Q: What does HSE06 on r²SCAN geometries give for an O atom (neighbours Zn at 1.97 Å (which has 4 O), Zn at 1.98 Å (4 O), In at 2.16 Å (6 O), In at 2.18 Å (5 O); 3.59 Å from the defect) at an O vacancy (charge +1; the missing O was bonded to 2 In and 1 Zn; nearest metals In at 2.0 Å, In at 2.0 Å, Zn at 2.2 Å, Zn at 3.1 Å and Ga at 3.1 Å) in amorphous InGaZnO4 of low density (5.24 g/cm³) (remark: not checked against measurements; a learned potential made the glass; this form is never the stable one in HSE06)?
A: The ¹⁷O isotropic hyperfine coupling constant is -55.1 MHz, the principal ¹⁷O hyperfine coupling constant of smallest magnitude is -47.1 MHz, the ¹⁷O HFC tensor principal value of intermediate magnitude is -47.3 MHz and the oxygen-17 principal hyperfine parameter A of largest magnitude is -71.0 MHz.